Simulation summary

CaHg3STe3 (Amm2, No. 38) by N12 -> formation energy from the elements -0.31 eV/atom
MgZrPdZn (F-43m) by MS-B86bl -> formation energy from the elements -0.53 eV/atom
RbLiHgSe2 (I-4m2) by LDA (remark: doubtful: it includes the strain energy of another functional's geometry) -> formation energy from the elements -0.92 eV/atom
NbSnS4 (Pmmn) by r2SCAN (remark: doubtful: it includes the strain energy of another functional's geometry) -> formation energy from the elements -0.58 eV/atom
Sr3Bi2Se6 (R-3m, No. 166) by rev-vdW-DF2 -> formation energy from the elements -1.32 eV/atom
Nd2MnIr4As3 (P-4m2, No. 115) by PBEsol -> formation energy from the elements -0.65 eV/atom
Al2B3As3Sb2 (Imm2, No. 44) by HSE06 (remark: doubtful: it includes the strain energy of another functional's geometry) -> formation energy from the elements 0.10 eV/atom
Hf2CN (C2/m, No. 12) by PET-OMAD-S (machine-learned potential) -> formation energy from the elements -1.55 eV/atom
Ta3Sb4 (I4/mmm, No. 139) by PET-OMAD-S (machine-learned potential) -> formation energy from the elements -0.01 eV/atom
ScHfPd4Si2 (Amm2, No. 38) by PBEsol -> formation energy from the elements -0.94 eV/atom
WGaBr6 (F-43m) by r²SCAN+SOC -> formation energy from the elements -0.63 eV/atom
LiLuPtGe (F-43m, No. 216) by MS1 -> formation energy from the elements -0.91 eV/atom
pentacopper silicide (P-62m, No. 189) by PBEsol -> formation energy from the elements -0.09 eV/atom
Ga3Al2P2Sb3 (I-4m2) by BLYP (remark: doubtful: it includes the strain energy of another functional's geometry) -> formation energy from the elements -0.33 eV/atom
Hf6MoSi (Pm-3, No. 200) by HSE06 -> formation energy from the elements 0.05 eV/atom
ZrSn2S3Se3 (Cm) by MACE-MPA-0+D3(BJ) (machine-learned potential) -> formation energy from the elements -0.77 eV/atom
BaTeCl6 (C2, No. 5) by PET-MAD-S 1.6 (machine-learned potential) -> formation energy from the elements -1.53 eV/atom
ScCoGeC (Pmc21, No. 26) by r2SCAN -> formation energy from the elements -0.04 eV/atom
Sc2GeN (P63/mmc, No. 194) by LDA (remark: doubtful: it includes the strain energy of another functional's geometry) -> formation energy from the elements -1.56 eV/atom
Zr4NiPdP2 (Pm, No. 6) by OFR2 (remark: doubtful: it includes the strain energy of another functional's geometry) -> formation energy from the elements -1.02 eV/atom
Ba4RuAu (C2/m, No. 12) by HSE06 -> formation energy from the elements -0.07 eV/atom
MnAl2Ge (Cmcm, No. 63) by SCAN+rVV10 (remark: doubtful: it includes the strain energy of another functional's geometry) -> formation energy from the elements -0.13 eV/atom
Mg2PdCu3 (R-3m, No. 166) by RPA@r²SCAN -> formation energy from the elements -0.29 eV/atom
Cs2KVCl6 (Fm-3m, No. 225) by LDA (remark: doubtful: it includes the strain energy of another functional's geometry) -> formation energy from the elements -1.90 eV/atom